[r2SCAN with half a core hole] amorphous InGaZnO4 of low density (4.75 g/cm³), O atom (neighbours Ga at 1.87 Å (which has 4 O), In at 2.11 Å (4 O), In at 2.12 Å (5 O); 3.29 Å from the defect) at an O vacancy (charge 0; the missing O was bonded to 3 In and 1 Ga; nearest metals In at 1.6 Å, In at 2.2 Å, In at 2.5 Å, Ga at 2.6 Å and Zn at 3.4 Å) (remark: such values missed their lab check; a learned potential made the glass): O K-edge onset energy relative to that of the same atom in the defect-free cell = -0.69 eV, change in oxygen K-edge X-ray absorption centroid energy from that of the same atom without the defect = 0.34 eV
[r2SCAN with half a core hole] amorphous multicomponent oxide with In, Ga and Zn cations in a mole ratio of 1:4:1, O atom (of a hydroxyl; neighbours Ga at 1.87 Å (which has 4 O), In at 2.24 Å (6 O), Zn at 2.49 Å (4 O); H at 0.973 Å; 0.97 Å from the defect) at interstitial H (charge +1; as a hydroxyl; nearest metals Ga at 2.3 Å, Ga at 2.6 Å, In at 2.7 Å, Zn at 3.0 Å and Ga at 3.2 Å) (remark: such values missed their lab check; a learned potential made the glass): O K-edge onset energy relative to that of the same atom in the defect-free cell = 2.39 eV, change in oxygen K-edge X-ray absorption centroid energy from that of the same atom without the defect = 1.43 eV